First-principles data

HISS gives RhPdAs [P4/nmm, No. 129] a second-order elastic constant C<sub>33</sub> of 340.5 GPa, a second-order elastic constant C<sub>44</sub> of 40.07 GPa, a polycrystalline Poisson's ratio ν (Hill average) of 0.348, an isotropic aggregate V<sub>P</sub> of 4.973 km s⁻¹, an aggregate shear-wave velocity V<sub>S</sub> of 2.398 km s⁻¹ and an elastic Debye temperature θ<sub>D</sub> of 323.9 K. hybrid DFT (HSE06) gives Rb2PdF5 [P4/mmm] a second-order elastic constant C<sub>33</sub> of 108.5 GPa, a second-order elastic constant C<sub>44</sub> of 5.92 GPa, a polycrystalline Poisson's ratio ν (Hill average) of 0.290, an isotropic aggregate V<sub>P</sub> of 3.071 km s⁻¹, an aggregate shear-wave velocity V<sub>S</sub> of 1.671 km s⁻¹ and an elastic Debye temperature θ<sub>D</sub> of 203.9 K. DFT-PBEsol gives Ta<sub>3</sub>Mo<sub>2</sub> [R-3m, No. 166] a second-order elastic constant C<sub>33</sub> of 317.6 GPa, a second-order elastic constant C<sub>44</sub> of 109.8 GPa, a direction-averaged Drude plasma frequency of 6.069 eV, a free-carrier plasma energy in the c direction of 5.673 eV, a ρ<sub>0λ</sub> averaged over transport directions of 8.585 10⁻¹⁶ Ω m² and an in-plane ρλ product of 7.841 10⁻¹⁶ Ω m². DFT-PBEsol predicts that BaCuGaSi<sub>2</sub> [I-4m2, No. 119] has a second-order elastic constant C<sub>33</sub> of 135.6 GPa, a second-order elastic constant C<sub>44</sub> of 50.38 GPa, a polycrystalline Poisson's ratio ν (Hill average) of 0.253, an isotropic aggregate V<sub>P</sub> of 4.926 km s⁻¹, an aggregate shear-wave velocity V<sub>S</sub> of 2.832 km s⁻¹ and an elastic Debye temperature θ<sub>D</sub> of 349.8 K. DFT-PBEsol gives CsNa<sub>2</sub>CuO<sub>2</sub> [I4/mmm, No. 139] a second-order elastic constant C<sub>33</sub> of 52.58 GPa, a second-order elastic constant C<sub>44</sub> of 2.29 GPa and a polycrystalline Poisson's ratio ν (Hill average) of 0.395. BEEF-vdW predicts that SrMgPtGe2 [I-4m2] has a second-order elastic constant C<sub>33</sub> of 123.4 GPa, a second-order elastic constant C<sub>44</sub> of 43.45 GPa, a polycrystalline Poisson's ratio ν (Hill average) of 0.251, an isotropic aggregate V<sub>P</sub> of 4.049 km s⁻¹, an aggregate shear-wave velocity V<sub>S</sub> of 2.335 km s⁻¹ and an elastic Debye temperature θ<sub>D</sub> of 278.4 K. DFT-PBEsol predicts that B<sub>2</sub>NP [P-4m2, No. 115] has a second-order elastic constant C<sub>33</sub> of 504.9 GPa, a second-order elastic constant C<sub>44</sub> of 249.0 GPa, a polycrystalline Poisson's ratio ν (Hill average) of 0.146, an empirical-model Hv of 32.45 GPa, an isotropic aggregate V<sub>P</sub> of 12.71 km s⁻¹ and an aggregate shear-wave velocity V<sub>S</sub> of 8.180 km s⁻¹. DFT-PBEsol predicts that NaAsF6 [R-3] has a second-order elastic constant C<sub>33</sub> of 25.74 GPa, a second-order elastic constant C<sub>44</sub> of 15.57 GPa, a polycrystalline Poisson's ratio ν (Hill average) of 0.151, an isotropic aggregate V<sub>P</sub> of 2.566 km s⁻¹, an aggregate shear-wave velocity V<sub>S</sub> of 1.645 km s⁻¹ and an elastic Debye temperature θ<sub>D</sub> of 221.9 K. DFT-PBEsol predicts that BaAu<sub>2</sub>Ga<sub>2</sub> [I4/mmm, No. 139] has a second-order elastic constant C<sub>33</sub> of 87.55 GPa, a second-order elastic constant C<sub>44</sub> of 30.93 GPa, a polycrystalline Poisson's ratio ν (Hill average) of 0.375, an isotropic aggregate V<sub>P</sub> of 3.126 km s⁻¹, an aggregate shear-wave velocity V<sub>S</sub> of 1.397 km s⁻¹ and an elastic Debye temperature θ<sub>D</sub> of 166.3 K. HSE06+D3(BJ) predicts that SnPt<sub>2</sub>Se<sub>6</sub> [P-3m1, No. 164] has a second-order elastic constant C<sub>33</sub> of 44.00 GPa, a second-order elastic constant C<sub>44</sub> of 25.34 GPa and a polycrystalline Poisson's ratio ν (Hill average) of 0.262. DFT-PBEsol gives Sc<sub>2</sub>CuAl<sub>3</sub> [R-3m, No. 166] a second-order elastic constant C<sub>33</sub> of 203.2 GPa, a second-order elastic constant C<sub>44</sub> of 62.52 GPa, a direction-averaged Drude plasma frequency of 4.602 eV, a free-carrier plasma energy in the ab plane of 4.454 eV, a free-carrier plasma energy in the c direction of 4.886 eV and a ρ<sub>0λ</sub> averaged over transport directions of 10.88 10⁻¹⁶ Ω m². DFT-PBEsol gives Cd<sub>2</sub>HgO<sub>3</sub> [R-3m, No. 166] a second-order elastic constant C<sub>33</sub> of 251.4 GPa, a second-order elastic constant C<sub>44</sub> of 1.04 GPa and a polycrystalline Poisson's ratio ν (Hill average) of 0.446.